LuMn2O6 (space group P-31m)
functional: DFT-PBEsol
near-Fermi-level density of states (DOS, window half-width ≈ 0.2 eV): 0.485 states/eV per atom
spin polarization around the Fermi energy: 100 %
modulus of rigidity (Hill average): 78.54 GPa
Hill-averaged Young's modulus: 205.7 GPa
elastic constant C11: 321.5 GPa
elastic constant C12: 149.3 GPa

Al1 Si3 Sr2 (space group No. 187), keeping the Sr2Ga3Al lattice
functional: hybrid DFT (HSE06)
remark: doubtful
near-Fermi-level density of states (DOS, window half-width ≈ 0.2 eV): 0.420 states/eV per atom

NbMo (space group Cmmm)
functional: SCAN+rVV10
near-Fermi-level density of states (DOS, window half-width ≈ 0.2 eV): 0.593 states/eV per atom
mean Fermi speed: 7.910 10⁵ m/s

C2 N2 Nb3 W1 (space group No. 25)
functional: hybrid DFT (HSE06)
near-Fermi-level density of states (DOS, window half-width ≈ 0.2 eV): 0.366 states/eV per atom

intermetallic Ta2W2Nb (space group No. 107)
functional: hybrid DFT (HSE06)
near-Fermi-level density of states (DOS, window half-width ≈ 0.2 eV): 0.783 states/eV per atom

Si4GeSn3 (space group Cmm2), +4.5% biaxial strain in the (001) plane
functional: DFT-PBEsol
near-Fermi-level density of states (DOS, window half-width ≈ 0.2 eV): 0.062 states/eV per atom
strain-induced change in total energy: 31.26 meV/atom
avg. in-plane stress (+ = tension): 4.119 GPa

As1 Bi2 P1 Sc4 (space group No. 10), +3.6% shear, axes [010] and [001]
functional: DFT (LDA)
near-Fermi-level density of states (DOS, window half-width ≈ 0.2 eV): 0.340 states/eV per atom
strain-induced change in total energy: 4.248 meV/atom
shear component of the stress tensor: 1.727 GPa

L12 Ni3Si, -1% strain applied along the [110] axis
functional: HSE03
near-Fermi-level density of states (DOS, window half-width ≈ 0.2 eV): 0.387 states/eV per atom
mean Fermi speed: 1.929 10⁵ m/s
strain-induced change in total energy: 0.967 meV/atom
σ (uniaxial, tension positive): -3.100 GPa

intermetallic MgHf2Pd3 (space group No. 123)
functional: HISS
near-Fermi-level density of states (DOS, window half-width ≈ 0.2 eV): 0.459 states/eV per atom

C4 Ge1 Si3 Ta2 (space group No. 119), -4.5% biaxial strain parallel to (110), zero out-of-plane strain
functional: hybrid DFT (HSE06)
near-Fermi-level density of states (DOS, window half-width ≈ 0.2 eV): 0.396 states/eV per atom
strain-induced change in total energy: 74.22 meV/atom
avg. in-plane stress (+ = tension): -21.24 GPa

intermetallic MgSn3 (space group No. 139)
functional: rev-vdW-DF2
remark: doubtful
near-Fermi-level density of states (DOS, window half-width ≈ 0.2 eV): 0.537 states/eV per atom
mean Fermi speed: 9.649 10⁵ m/s

strontium silver silicide SrAgSi (space group No. 194)
functional: HISS
near-Fermi-level density of states (DOS, window half-width ≈ 0.2 eV): 0.579 states/eV per atom

intermetallic YZr2Cu (space group No. 99)
functional: MS-PBEl
near-Fermi-level density of states (DOS, window half-width ≈ 0.2 eV): 1.028 states/eV per atom
mean Fermi speed: 2.316 10⁵ m/s

tungsten molybdenum tin germanide W3Mo3SnGe (space group No. 146), keeping the Nb3Mo3SnGe lattice
functional: DFT-PBEsol
near-Fermi-level density of states (DOS, window half-width ≈ 0.2 eV): 0.522 states/eV per atom

intermetallic Ta3In (space group No. 123)
functional: rMS-RPBEl
near-Fermi-level density of states (DOS, window half-width ≈ 0.2 eV): 0.542 states/eV per atom
mean Fermi speed: 3.811 10⁵ m/s

barium nickel silicide BaNi2Si (space group No. 166)
functional: hybrid DFT (HSE06)
near-Fermi-level density of states (DOS, window half-width ≈ 0.2 eV): 0.599 states/eV per atom
mean Fermi speed: 5.237 10⁵ m/s
modulus of rigidity (Hill average): 28.03 GPa
Hill-averaged Young's modulus: 75.03 GPa
elastic constant C11: 161.9 GPa
elastic constant C12: 64.67 GPa